{"compound": "tetragonal IrV8(100) slab", "space_group": "I4/mmm, No. 139", "system": "t_film = 4.4 Å", "method": "DFT-r2SCAN", "surface energy σ [J/m²]": 3.26}
{"compound": "orthorhombic ordered Mg0.5Zn0.5S(010) slab", "space_group": "Pnma, No. 62", "system": "t_film = 5.5 Å", "method": "HISS", "remark": "doubtful: it includes the strain energy of another functional's geometry", "surface energy σ [J/m²]": 0.78}
{"compound": "hexagonal Al3PdSc3Si2(10-10) slab", "space_group": "P-62m, No. 189", "system": "t_film = 5.7 Å", "method": "DFT-PBEsol", "surface energy σ [J/m²]": 1.60}
{"compound": "orthorhombic Ag2Se(001) slab", "space_group": "Pnma, No. 62", "system": "t_film = 13.8 Å", "method": "PET-OMAD-S (machine-learned potential)", "surface energy σ [J/m²]": 0.28}
{"compound": "tetragonal ordered Mg0.2Zn0.8Zr(101) slab", "space_group": "P4/mmm, No. 123", "system": "t_film = 13.0 Å", "method": "DFT-r2SCAN", "surface energy σ [J/m²]": 1.78}
{"compound": "monoclinic GaAg2Sr2(100) slab", "space_group": "C2/c, No. 15", "system": "t_film = 10.0 Å", "method": "DFT-r2SCAN", "surface energy σ [J/m²]": 0.59}
{"compound": "BaCu2Al", "space_group": "R-3m", "system": "(10-10) surface, 3.7 Å film", "method": "DFT-PBEsol", "surface energy σ [J/m²]": 1.11}
{"compound": "BaRh2Zn2", "space_group": "I4/mmm", "system": "(100) surface, 11.2 Å film", "method": "DFT-HSE06", "remark": "doubtful: it includes the strain energy of another functional's geometry", "surface energy σ [J/m²]": 1.04}
{"compound": "MgCdZnSe3", "space_group": "P3m1", "system": "(11-20) surface, 10.4 Å film", "method": "DFT-PBEsol", "surface energy σ [J/m²]": 0.38}
{"compound": "monoclinic GeSiC(010) slab", "space_group": "Cm, No. 8", "system": "t_film = 9.9 Å", "method": "DFT-PBEsol", "surface energy σ [J/m²]": 1.15}
{"compound": "tetragonal NbScSi(100) slab", "space_group": "I4/mmm, No. 139", "system": "t_film = 7.7 Å", "method": "SevenNet-0 (machine-learned potential)", "surface energy σ [J/m²]": 1.76}
{"compound": "trigonal ZnCdBa2O2S2(11-20) slab", "space_group": "P3m1, No. 156", "system": "t_film = 10.2 Å", "method": "DFT-r2SCAN", "surface energy σ [J/m²]": 0.51}
{"compound": "CrB-type MnB(001) slab", "system": "t_film = 8.8 Å", "method": "DFT-PBEsol", "surface energy σ [J/m²]": 3.52}
{"compound": "AgSbTe2", "space_group": "Fd-3m", "system": "(110) surface, 12.0 Å film", "method": "DFT (LDA)", "remark": "doubtful: it includes the strain energy of another functional's geometry", "surface energy σ [J/m²]": 0.50}
{"compound": "NiGe", "space_group": "P6/mmm", "system": "(10-10) surface, 10.0 Å film", "method": "DFT-PBEsol", "surface energy σ [J/m²]": 1.56}
{"compound": "orthorhombic Sn2Au2CuAg(010) slab", "space_group": "Cmme, No. 67", "system": "t_film = 13.3 Å", "method": "r²SCAN+D3(BJ)+SOC", "remark": "doubtful: it includes the strain energy of another functional's geometry", "surface energy σ [J/m²]": 1.08}